formula & symmetry & case & theory & remark & result \\
\hline
hexagonal Nb₄AlSiC₂ & P-6m2 & (11-20) surface, 4.7 Å film & DFT-r2SCAN & - & mean distance to the nearest neighbour 2.243 Å; distance between the film's outermost nuclei 3.412 Å; shortest distance between two atoms 2.050 Å \\
tetragonal Gd₂Au₂Sn & P4/mbm & (100) surface, 3.9 Å film & DFT-PBEsol & - & mean distance to the nearest neighbour 2.960 Å; distance between the film's outermost nuclei 2.641 Å; shortest distance between two atoms 2.919 Å \\
tetragonal Ni₃ZnAl₂ & P4/mmm & (110) surface, 6.1 Å film & DFT-r2SCAN & - & mean distance to the nearest neighbour 2.416 Å; distance between the film's outermost nuclei 4.216 Å; shortest distance between two atoms 2.349 Å \\
hexagonal TaNiCu & P-6m2 & (11-20) surface, 8.3 Å film & DFT-r2SCAN & - & mean distance to the nearest neighbour 2.472 Å; distance between the film's outermost nuclei 6.498 Å; shortest distance between two atoms 2.357 Å \\
Na2TiO3 & C2/c & (001) surface, 5.0 Å film & DFT-HSE06 & - & mean distance to the nearest neighbour 1.933 Å; distance between the film's outermost nuclei 4.578 Å; shortest distance between two atoms 1.741 Å \\
monoclinic In₃GaNAs₃ & Cm & (010) surface, 8.1 Å film & DFT-r2SCAN & - & mean distance to the nearest neighbour 2.288 Å; distance between the film's outermost nuclei 7.250 Å; shortest distance between two atoms 1.860 Å \\
VRh & - & film, in (001) orientation,, about 13 Å thick (on the ordered crystal's own axes), with Pd for the outermost Rh & DFT-PBEsol & - & mean distance to the nearest neighbour 2.517 Å; height between the outermost atoms 10.91 Å; distance from a replaced site to the nearest atom of the rest of the film 2.594 Å \\
cubic La₂IrPd & Fm-3m & (110) surface, 7.6 Å film & DFT-r2SCAN & - & mean distance to the nearest neighbour 3.025 Å; distance between the film's outermost nuclei 5.146 Å; shortest distance between two atoms 2.879 Å \\
cubic NbRuNiAl & F-43m & (110) surface, 4.3 Å film & DFT-r2SCAN & - & mean distance to the nearest neighbour 2.464 Å; distance between the film's outermost nuclei 2.177 Å; shortest distance between two atoms 2.415 Å \\
monoclinic zinc molybdate (ZnMoO₄) & P2₁/c & (010) surface, 10.2 Å film & DFT-HSE06 & - & mean distance to the nearest neighbour 1.761 Å; distance between the film's outermost nuclei 8.742 Å; shortest distance between two atoms 1.678 Å \\
monoclinic V₂Mo₂C₃ & C2/m & (001) surface, 15.2 Å film & DFT-r2SCAN & - & mean distance to the nearest neighbour 2.023 Å; distance between the film's outermost nuclei 13.63 Å; shortest distance between two atoms 1.949 Å \\
monoclinic antimony triselenide (Sb₂Se₃) & P2₁/m & (010) surface, 8.0 Å film & DFT-HSE06 & - & mean distance to the nearest neighbour 2.584 Å; distance between the film's outermost nuclei 7.131 Å; shortest distance between two atoms 2.560 Å \\
Sc2In2GaN5 & C2/m & (100) surface, 18.4 Å film & DFT-r2SCAN & - & mean distance to the nearest neighbour 2.167 Å; distance between the film's outermost nuclei 17.41 Å; shortest distance between two atoms 1.888 Å \\
orthorhombic YB₂C & Pbam & (010) surface, 6.8 Å film & DFT-r2SCAN & - & mean distance to the nearest neighbour 1.773 Å; distance between the film's outermost nuclei 5.943 Å; shortest distance between two atoms 1.447 Å \\
tetragonal Fe₄Pt₄Ni & I4/mmm & (100) surface, 12.1 Å film & DFT-PBEsol & - & mean distance to the nearest neighbour 2.561 Å; distance between the film's outermost nuclei 10.65 Å; shortest distance between two atoms 2.428 Å \\
Ba2FeBiO6 & Fm-3m & (110) surface, 11.7 Å film & DFT-r2SCAN & not the ground state & mean distance to the nearest neighbour 2.061 Å; distance between the film's outermost nuclei 11.08 Å; shortest distance between two atoms 1.678 Å \\
TaTe2 & R3m & sheet, 1 layer & r2SCAN+D3(BJ) & - & mean distance to the nearest neighbour 2.797 Å; height between the outermost atoms 3.622 Å; lattice constant a 3.692 Å \\
MgRuIrGe & F-43m & (110) surface, 8.5 Å film & DFT-r2SCAN & - & mean distance to the nearest neighbour 2.576 Å; distance between the film's outermost nuclei 7.169 Å; shortest distance between two atoms 2.538 Å \\
orthorhombic AuIn₃ & Pmmn & (100) surface, 10.4 Å film & DFT-r2SCAN & - & mean distance to the nearest neighbour 2.825 Å; distance between the film's outermost nuclei 8.523 Å; shortest distance between two atoms 2.742 Å \\
tetragonal ScCrO₄ & I4₁/amd & (110) surface, 7.2 Å film & DFT-r2SCAN & - & mean distance to the nearest neighbour 1.756 Å; distance between the film's outermost nuclei 6.720 Å; shortest distance between two atoms 1.657 Å \\
monoclinic AuGaS₂ & Cc & (010) surface, 4.2 Å film & DFT-HSE06 & - & mean distance to the nearest neighbour 2.312 Å; distance between the film's outermost nuclei 2.285 Å; shortest distance between two atoms 2.305 Å \\
sanguite (KCuCl3) & P21/c & (001) surface, 8.6 Å film & DFT-PBEsol & not the ground state & mean distance to the nearest neighbour 2.351 Å; distance between the film's outermost nuclei 8.540 Å; shortest distance between two atoms 2.110 Å \\
SrMn2C2 & I4/mmm & (100) surface, 3.5 Å film & DFT-r2SCAN & - & mean distance to the nearest neighbour 2.072 Å; distance between the film's outermost nuclei 1.949 Å; shortest distance between two atoms 1.847 Å \\
tetragonal Ti₂Pd₂Ag & P4/mbm & (100) surface, 7.4 Å film & DFT-r2SCAN & - & mean distance to the nearest neighbour 2.640 Å; distance between the film's outermost nuclei 5.758 Å; shortest distance between two atoms 2.548 Å \\
Fe7GaAl4 & P-3m1 & (10-10) surface, 7.0 Å film & DFT-PBEsol & doubtful: the cells may differ in a second way, such as a distortion that only some of them made, so their differences needn't come from the stated change & mean distance to the nearest neighbour 2.429 Å; distance between the film's outermost nuclei 5.578 Å; shortest distance between two atoms 2.357 Å \\
hexagonal CrRu₃ & P6₃/mmc & (0001) surface, 10.6 Å film & DFT-r2SCAN & doubtful & mean distance to the nearest neighbour 2.587 Å; distance between the film's outermost nuclei 8.628 Å; shortest distance between two atoms 2.534 Å \\
rhombohedral Mg₂SeI₂ & R-3m & two-dimensional (2D) nanosheet, 2 layers & HSE06+D3 & - & mean distance to the nearest neighbour 2.815 Å; height between the outermost atoms 16.63 Å; mean spacing of the layers 10.14 Å \\
hexagonal Mo₂GaB & P6₃/mmc & (11-20) surface, 6.2 Å film & DFT-r2SCAN & - & mean distance to the nearest neighbour 2.249 Å; distance between the film's outermost nuclei 4.984 Å; shortest distance between two atoms 2.112 Å \\
tetragonal CaAu₄Cd₂ & I4/mmm & (100) surface, 10.6 Å film & DFT-r2SCAN & - & mean distance to the nearest neighbour 2.800 Å; distance between the film's outermost nuclei 9.664 Å; shortest distance between two atoms 2.684 Å \\
DyAu2In & Fm-3m & (110) surface, 4.9 Å film & DFT-PBEsol & - & mean distance to the nearest neighbour 2.901 Å; distance between the film's outermost nuclei 2.469 Å; shortest distance between two atoms 2.897 Å \\
HgAsP & - & (11-20) film, about 9 Å thick (on the ordered crystal's own axes), with Sb for the outermost P & DFT-PBEsol & - & mean distance to the nearest neighbour 2.543 Å; height between the outermost atoms 7.518 Å; distance from a replaced site to the nearest atom of the rest of the film 2.619 Å \\
hexagonal Nb₄ZnSnC₂ & P-6m2 & (11-20) surface, 7.9 Å film & DFT-r2SCAN & - & mean distance to the nearest neighbour 2.267 Å; distance between the film's outermost nuclei 7.125 Å; shortest distance between two atoms 2.077 Å \\